{"compound": "interface of HgxZn1−xTe (x = 0.5625) with MgS1−xSex (x = 0.8125), pseudomorphic on GaSb(001)", "method": "HSE06 + spin-orbit coupling", "conduction band offset Ec(MgS0.1875Se0.8125) − Ec(Hg0.5625Zn0.4375Te) [eV]": 0.917, "valence band offset Ev(Hg0.5625Zn0.4375Te) − Ev(MgS0.1875Se0.8125) [eV]": 1.92, "calculated energy gap of Hg0.5625Zn0.4375Te [eV]": 0.539, "calculated energy gap of MgS0.1875Se0.8125 [eV]": 3.38}
{"compound": "interface of Si1−xGex (x = 0.90625) with Si, pseudomorphic on Si0.75Ge0.25(110)", "method": "HSE06 + spin-orbit coupling", "conduction band offset Ec(Si) − Ec(Si0.09375Ge0.90625) [eV]": -0.317, "valence band offset Ev(Si0.09375Ge0.90625) − Ev(Si) [eV]": 0.856, "calculated energy gap of Si0.09375Ge0.90625 [eV]": 0.513, "calculated energy gap of Si [eV]": 1.05}
{"compound": "interface of In0.5625Al0.0625Ga0.375As with Al0.3125Ga0.6875As0.8125Sb0.1875, pseudomorphic on InP(001)", "method": "HSE06 + spin-orbit coupling", "conduction band offset Ec(Al0.3125Ga0.6875As0.8125Sb0.1875) − Ec(In0.5625Al0.0625Ga0.375As) [eV]": 0.540, "valence band offset Ev(In0.5625Al0.0625Ga0.375As) − Ev(Al0.3125Ga0.6875As0.8125Sb0.1875) [eV]": -0.157, "calculated energy gap of In0.5625Al0.0625Ga0.375As [eV]": 0.691, "calculated energy gap of Al0.3125Ga0.6875As0.8125Sb0.1875 [eV]": 1.07}
{"compound": "interface of Si1−xGex (x = 0.125) with Si1−xGex (x = 0.59375), pseudomorphic on Si0.75Ge0.25(001)", "method": "HSE06 + spin-orbit coupling", "conduction band offset Ec(Si0.40625Ge0.59375) − Ec(Si0.875Ge0.125) [eV]": 0.270, "valence band offset Ev(Si0.875Ge0.125) − Ev(Si0.40625Ge0.59375) [eV]": -0.433, "calculated energy gap of Si0.875Ge0.125 [eV]": 0.997, "calculated energy gap of Si0.40625Ge0.59375 [eV]": 0.834}